| compound | symmetry | system | theory | remark | result |
|---|---|---|---|---|---|
| SrIr2Zn | R-3m | - | SevenNet-l3i5 (machine-learned potential) | without LO-TO splitting | highest-frequency Γ mode without LO–TO splitting 259 1/cm |
| AuClCs2 | R3m | - | PET-MAD-S 1.6 (machine-learned potential) | - | incompressibility 12 GPa |
| Mg4Pd2GaAl | P-6m2 | - | SevenNet-l3i5 (machine-learned potential) | - | incompressibility 69 GPa |
| CCo3Pd | Pm-3m | - | HISS | without LO-TO splitting | highest-frequency Γ mode without LO–TO splitting 713 1/cm |
| O8PVY2 | I-4m2 | - | PBEsol | - | incompressibility 140 GPa |
| BaLaNb2O6 | P4/mmm | - | MACE-MPA-0 (machine-learned potential) | - | single-crystal elastic constant C44 33.89 GPa; νH 0.358; polycrystalline longitudinal sound velocity 6.240 km/s; transverse acoustic velocity vT in polycrystalline form 2.934 km/s; θD from elastic constants 409.1 K |
| AlIrMgTi | F-43m | - | SCAN | - | cell volume per atom 14.8 Å³/atom |
| MgLa2GeO6 | R-3 | +2% uniaxial strain along [11-20] | r2SCAN | - | static dielectric constant 26.0 |
| ordered Ga0.75Al0.25N | R3m | uniaxially strained by +1.6% along [11-20] | HSE06 | - | lattice parameter a 3.156 Å; cell length c 30.87 Å; ρ_calc 5.407 g/cm3; average nearest-neighbor distance 1.923 Å; shortest center-to-vertex distance in the Ga coordination polyhedron 1.939 Å; distance from Ga to its farthest first-shell neighbor 1.960 Å |
| coesite (SiO2) | C2/c | +1.2% biaxial strain in the (100) plane | r2SCAN | - | distance from Si to its farthest first-shell neighbor 1.627 Å; εzz (z normal to the (100) plane) -0.567 % |
| Cl6In2NaSc | R3 | - | rev-vdW-DF2 | doubtful | formation energy from the elements -1.72 eV per atom |
| MgZn6S7 | R3m | - | HSE06 | - | calculated lowest direct band-gap energy E_dir 3.419 eV |